DFT results

wurtzite AlN alloyed with Mg and Sn at 4.17% and 4.17% of the cation sites, respectively, zero pressure, one Al44Mg2Sn2N48 SQS, single-domain state / GGA-PBEsol (remark: not checked against measurements) / piezoelectric stress coefficient e33: 1.60 C m⁻² / piezoelectric stress coefficient e31: -0.65 C m⁻² / piezoelectric stress coefficient e15: -0.36 C m⁻² / e31,f piezoelectric coefficient of a substrate-clamped film: -1.15 C m⁻²
wz-Al0.75Sc0.25N with a cation-site B concentration of 8.33%, zero pressure, one Al32Sc12B4N48 SQS, single-domain state / GGA-PBEsol (remark: not checked against measurements) / piezoelectric stress coefficient e33: 2.38 C m⁻² / piezoelectric stress coefficient e31: -0.59 C m⁻² / piezoelectric stress coefficient e15: -0.27 C m⁻² / e31,f piezoelectric coefficient of a substrate-clamped film: -1.88 C m⁻²
wz-ZnO with a cation-site Cd concentration of 4.17%, zero pressure, one Zn46Cd2O48 SQS, single-domain state / r²SCAN (remark: not checked against measurements) / piezoelectric stress coefficient e33: 1.28 C m⁻² / piezoelectric stress coefficient e31: -0.64 C m⁻² / piezoelectric stress coefficient e15: -0.50 C m⁻² / e31,f piezoelectric coefficient of a substrate-clamped film: -1.31 C m⁻²
wurtzite AlN with Dy on 8.33% of the cation sites, stress-free, one quasi-random Al44Dy4N48 cell, single domain / r2SCAN+rVV10 (remark: not checked against measurements) / piezoelectric stress coefficient e33: 1.66 C m⁻² / piezoelectric stress coefficient e31: -0.65 C m⁻² / piezoelectric stress coefficient e15: -0.34 C m⁻² / e31,f piezoelectric coefficient of a substrate-clamped film: -1.22 C m⁻²
wurtzite GaN alloyed with Sr and Ti at 12.5% and 12.5% of the cation sites, respectively, zero pressure, one Ga36Sr6Ti6N48 SQS, single-domain state / HSE (remark: not checked against measurements) / piezoelectric stress coefficient e33: 0.84 C m⁻² / piezoelectric stress coefficient e31: -0.24 C m⁻² / piezoelectric stress coefficient e15: -0.25 C m⁻² / e31,f piezoelectric coefficient of a substrate-clamped film: -0.54 C m⁻²
wz-GaN with a cation-site Er concentration of 41.7%, zero pressure, one Ga28Er20N48 SQS, single-domain state / GGA-PBEsol (remark: not checked against measurements) / piezoelectric stress coefficient e33: 1.90 C m⁻² / piezoelectric stress coefficient e31: -0.58 C m⁻² / piezoelectric stress coefficient e15: -0.30 C m⁻² / e31,f piezoelectric coefficient of a substrate-clamped film: -1.79 C m⁻²
wurtzite Ga0.75Sc0.25N with Lu on 12.5% of the cation sites, stress-free, one quasi-random Ga30Sc12Lu6N48 cell, single domain / HSE (remark: not checked against measurements) / piezoelectric stress coefficient e33: 2.11 C m⁻² / piezoelectric stress coefficient e31: -0.59 C m⁻² / piezoelectric stress coefficient e15: -0.22 C m⁻² / e31,f piezoelectric coefficient of a substrate-clamped film: -1.87 C m⁻²
wz-BeO with a cation-site Zn concentration of 33.3%, zero pressure, one Be32Zn16O48 SQS, single-domain state / r²SCAN (remark: not checked against measurements) / piezoelectric stress coefficient e33: 0.60 C m⁻² / piezoelectric stress coefficient e31: -0.36 C m⁻² / piezoelectric stress coefficient e15: -0.21 C m⁻² / e31,f piezoelectric coefficient of a substrate-clamped film: -0.55 C m⁻²
wurtzite Al0.83Sc0.17N with Y on 8.33% of the cation sites, stress-free, one quasi-random Al36Sc8Y4N48 cell, single domain / LDA (remark: not checked against measurements) / piezoelectric stress coefficient e33: 2.39 C m⁻² / piezoelectric stress coefficient e31: -0.79 C m⁻² / piezoelectric stress coefficient e15: -0.34 C m⁻² / e31,f piezoelectric coefficient of a substrate-clamped film: -2.14 C m⁻²
wurtzite AlN carrying Si on the cation sublattice at 4.17% site occupancy and C on the anion sublattice at 4.17% site occupancy, zero pressure, one Al46Si2C2N46 SQS, single-domain state / HSE (remark: not checked against measurements) / piezoelectric stress coefficient e33: 1.54 C m⁻² / piezoelectric stress coefficient e31: -0.60 C m⁻² / piezoelectric stress coefficient e15: -0.31 C m⁻² / e31,f piezoelectric coefficient of a substrate-clamped film: -1.04 C m⁻²
Al,Nb-codoped polar orthorhombic HfO2 (Pca2₁) with 6.25% Al and 6.25% Nb on the cation sites, (001) film with ε_xx = ε_yy = -2% in the film plane, one quasirandom Hf28Al2Nb2O64 supercell, monodomain, index 1 for the long axis, index 3 for the polarization direction relative to fluorite / r²SCAN (remark: not checked against measurements) / piezoelectric stress coefficient e33: -0.66 C m⁻² / piezoelectric stress coefficient e31: -1.51 C m⁻² / piezoelectric stress coefficient e32: -1.57 C m⁻² / piezoelectric stress coefficient e15: -0.23 C m⁻² / piezoelectric stress coefficient e24: 0.68 C m⁻²
polar Pca2₁ Hf0.5Zr0.5O2 containing Be on 3.12% of cation sites together with compensating O-site vacancies on 1.56% of O sites, (001) film with ε_xx = ε_yy = +2% in the film plane, one quasirandom Zr16Hf15BeO63 supercell, monodomain, index 1 for the long axis, index 3 for the polarization direction relative to fluorite / r²SCAN (remark: not checked against measurements) / piezoelectric stress coefficient e33: -1.88 C m⁻² / piezoelectric stress coefficient e31: -3.15 C m⁻² / piezoelectric stress coefficient e32: -1.89 C m⁻² / piezoelectric stress coefficient e15: -0.56 C m⁻² / piezoelectric stress coefficient e24: 0.45 C m⁻²
polar Pca2₁ ZrO2 containing Mg on 3.12% of cation sites together with compensating O-site vacancies on 1.56% of O sites, (111) film with ε_xx = ε_yy = +1% in the film plane, one quasirandom Zr31MgO63 supercell, monodomain, index 1 for the long axis, index 3 for the polarization direction relative to fluorite / r2SCAN+rVV10 (remark: not checked against measurements) / piezoelectric stress coefficient e33: -1.36 C m⁻² / piezoelectric stress coefficient e31: -1.81 C m⁻² / piezoelectric stress coefficient e32: -1.87 C m⁻² / piezoelectric stress coefficient e15: -0.28 C m⁻² / piezoelectric stress coefficient e24: 0.72 C m⁻²
polar o-HfO2 with 6.25% of the cations replaced by Ce, (111) film with ε_xx = ε_yy = -2% in the film plane, one quasirandom Hf30Ce2O64 supercell, monodomain, index 1 for the long axis, index 3 for the polarization direction relative to fluorite / GGA-PBEsol (remark: not checked against measurements) / piezoelectric stress coefficient e33: -1.71 C m⁻² / piezoelectric stress coefficient e31: -1.17 C m⁻² / piezoelectric stress coefficient e32: -1.46 C m⁻² / piezoelectric stress coefficient e15: -0.09 C m⁻² / piezoelectric stress coefficient e24: 0.75 C m⁻²
Y,Ge-codoped polar orthorhombic (Pca2_1) Hf0.5Zr0.5O2 with Y on 6.25% and Ge on 3.12% of the cation sites and compensating vacancies on 1.56% of the O sites, fully relaxed, one Zr15Hf14Y2GeO63 special quasirandom structure (SQS), single-domain, x_1 along the long axis and x_3 along P, with P referenced to fluorite / LDA (remark: not checked against measurements; functionals disagree widely) / piezoelectric stress coefficient e33: -1.32 C m⁻²
Ga,Sc-codoped polar orthorhombic (Pca2_1) Hf0.5Zr0.5O2 with Ga on 6.25% and Sc on 6.25% of the cation sites and compensating vacancies on 3.12% of the O sites, fully relaxed, one Hf14Zr14Ga2Sc2O62 special quasirandom structure (SQS), single-domain, x_1 along the long axis and x_3 along P, with P referenced to fluorite / LDA (remark: not checked against measurements; a more distorted form of the stress-free polar phase is lower) / piezoelectric stress coefficient e33: -2.25 C m⁻² / piezoelectric stress coefficient e31: -2.40 C m⁻² / piezoelectric stress coefficient e32: -2.21 C m⁻² / piezoelectric stress coefficient e15: -0.23 C m⁻² / piezoelectric stress coefficient e24: 0.47 C m⁻²